[LDA] wurtzite zinc sulphide (P63mc, #186), +2.4% uniaxial deformation along [0001], cell otherwise fixed: ΔE vs. the undeformed cell = 5.069 meV/atom, uniaxial stress σ (positive in tension) = 3.567 GPa
[PBEsol] AlInN2 (P3m1, #156), -3.6% equibiaxial strain in (10-10), other strain components zero: ΔE vs. the undeformed cell = 44.59 meV/atom, average in-plane normal stress (+ tensile, − compressive) = -16.42 GPa
[GFN1-xTB (tight binding)] SiGe (P-6m2), -1.2% biaxial strain in the (10-10) plane: ΔE vs. the undeformed cell = 3.177 meV/atom, average in-plane normal stress (+ tensile, − compressive) = -1.827 GPa
[PET-MAD-S 1.6 (machine-learned potential)] AlB2-type titanium diboride, -4.5% equibiaxial strain in (0001), other strain components zero: ΔE vs. the undeformed cell = 70.23 meV/atom, average in-plane normal stress (+ tensile, − compressive) = -32.36 GPa
[PET-MAD-S 1.6 (machine-learned potential)] 3C-SiC (F-43m), +2% uniaxial strain along [110], other dimensions held: ΔE vs. the undeformed cell = 5.775 meV/atom, uniaxial stress σ (positive in tension) = 8.872 GPa
[PET-OMAD-S (machine-learned potential)] zinc silicon nitride (ZnSiN2) (R-3m, #166), under biaxial strain of -1.6% in the (0001) plane: ΔE vs. the undeformed cell = 8.342 meV/atom, average in-plane normal stress (+ tensile, − compressive) = -10.08 GPa
[GFN1-xTB (tight binding)] wurtzite InN (P63mc), -1.5% biaxial strain in the (0001) plane: ΔE vs. the undeformed cell = 3.295 meV/atom, average in-plane normal stress (+ tensile, − compressive) = -2.046 GPa
[Tersoff (force field)] zinc(II) oxide (ZnO) (F-43m, #216), under biaxial strain of -1.2% in the (001) plane: ΔE vs. the undeformed cell = 2.044 meV/atom, average in-plane normal stress (+ tensile, − compressive) = -2.438 GPa
[PET-MAD-S 1.6+D3(BJ) (machine-learned potential)] zinc-blende AlP (F-43m), +1.5% shear strain between [001] and [110]: ΔE vs. the undeformed cell = 0.969 meV/atom, shear stress τ = 0.993 GPa
[PBE+D3(BJ)] c-boron phosphide, uniaxially strained by +0.5% along [111]: ΔE vs. the undeformed cell = 0.355 meV/atom, uniaxial stress σ (positive in tension) = 2.097 GPa
[PET-OMAD-S+D3(BJ) (machine-learned potential)] layered LCO (R-3m, #166), under biaxial strain of -2% in the (10-10) plane: ΔE vs. the undeformed cell = 7.182 meV/atom, average in-plane normal stress (+ tensile, − compressive) = -7.664 GPa
[PET-OMat-S (machine-learned potential)] copper (Cu) (Fm-3m, #225), uniaxially strained by +2% along [111]: ΔE vs. the undeformed cell = 2.765 meV/atom, uniaxial stress σ (positive in tension) = 3.696 GPa
[PBEsol+D3] rock-salt potassium fluoride, under biaxial strain of +2% in the (001) plane: ΔE vs. the undeformed cell = 2.668 meV/atom, average in-plane normal stress (+ tensile, − compressive) = 1.402 GPa
[Stillinger-Weber (force field)] zinc-blende ZnSe, +1.5% equibiaxial strain in (001), other strain components zero: ΔE vs. the undeformed cell = 4.521 meV/atom, average in-plane normal stress (+ tensile, − compressive) = 2.107 GPa
[PBE] magnesium silicide (Mg2Si) (Fm-3m, #225), uniaxially strained by -0.8% along [111]: ΔE vs. the undeformed cell = 0.523 meV/atom, uniaxial stress σ (positive in tension) = -0.950 GPa
[PBE+D3(BJ)] ZB indium(III) phosphide, -1.5% uniaxial deformation along [111], cell otherwise fixed: ΔE vs. the undeformed cell = 2.334 meV/atom, uniaxial stress σ (positive in tension) = -1.889 GPa
[PBE] C (Fd-3m), -1.6% biaxial strain in the (001) plane: ΔE vs. the undeformed cell = 10.81 meV/atom, average in-plane normal stress (+ tensile, − compressive) = -19.50 GPa
[PBEsol] zinc-blende cadmium telluride (F-43m, #216), under biaxial strain of +2% in the (001) plane: ΔE vs. the undeformed cell = 3.021 meV/atom, average in-plane normal stress (+ tensile, − compressive) = 0.760 GPa
[PBE+D4] LiNO3 (R-3c), +1.6% biaxial strain in the (0001) plane: ΔE vs. the undeformed cell = 1.774 meV/atom, average in-plane normal stress (+ tensile, − compressive) = 1.735 GPa
[GFN1-xTB (tight binding)] CuAu-ordered Ga2PAs (P-4m2), -2% biaxial strain in the (001) plane: ΔE vs. the undeformed cell = 6.182 meV/atom, average in-plane normal stress (+ tensile, − compressive) = -2.157 GPa
[PET-MAD-S 1.6 (machine-learned potential)] hcp rhenium, under biaxial strain of -2.4% in the (0001) plane: ΔE vs. the undeformed cell = 29.68 meV/atom, average in-plane normal stress (+ tensile, − compressive) = -14.99 GPa
[PBEsol] Ga (Cmce), +1% uniaxial strain along [100] (remark: doubtful: the k-mesh, or the interpolation on it, may be too coarse): ΔE vs. the undeformed cell = 0.224 meV/atom, uniaxial stress σ (positive in tension) = 0.608 GPa
[rVV10] cubic KTO, -4.5% uniaxial deformation along [001], cell otherwise fixed: ΔE vs. the undeformed cell = 41.01 meV/atom, uniaxial stress σ (positive in tension) = -24.01 GPa
[PBEsol] BaCu2S2 (I4/mmm), -3% biaxial strain in the (001) plane: ΔE vs. the undeformed cell = 16.89 meV/atom
[SevenNet-0 (machine-learned potential)] GaInN2 (P-4m2, #115), uniaxially strained by +1.2% along [001]: ΔE vs. the undeformed cell = 0.739 meV/atom, uniaxial stress σ (positive in tension) = 1.450 GPa
[PBEsol] KO3Br (R3m, #160), under biaxial strain of +3.6% in the (0001) plane: ΔE vs. the undeformed cell = 5.277 meV/atom, average in-plane normal stress (+ tensile, − compressive) = 1.429 GPa
[PBEsol] TiSi2C3 (I-4m2, #119), under biaxial strain of +1% in the (001) plane: ΔE vs. the undeformed cell = 2.175 meV/atom, average in-plane normal stress (+ tensile, − compressive) = 3.275 GPa
[MACE-MPA-0 (machine-learned potential)] zinc-blende SnGe, +1.6% equibiaxial strain in (001), other strain components zero: ΔE vs. the undeformed cell = 4.559 meV/atom, average in-plane normal stress (+ tensile, − compressive) = 1.498 GPa
[SevenNet-0 (machine-learned potential)] bcc rubidium, +1.6% equibiaxial strain in (001), other strain components zero (remark: doubtful: the cell may not be fully relaxed): ΔE vs. the undeformed cell = 0.000 meV/atom, average in-plane normal stress (+ tensile, − compressive) = 0.000 GPa
[PBE] zinc-blende GaSb (F-43m), +2% biaxial strain in the (001) plane: ΔE vs. the undeformed cell = 5.482 meV/atom, average in-plane normal stress (+ tensile, − compressive) = 1.430 GPa
[PBEsol] HfSiC2 (R3m, #160), under biaxial strain of -0.5% in the (0001) plane: ΔE vs. the undeformed cell = 0.810 meV/atom, average in-plane normal stress (+ tensile, − compressive) = -1.716 GPa
[r2SCAN] lithium calcium germanate (Li2CaGeO4) (I-42m, #121), under biaxial strain of +3% in the (001) plane: ΔE vs. the undeformed cell = 9.598 meV/atom, average in-plane normal stress (+ tensile, − compressive) = 5.206 GPa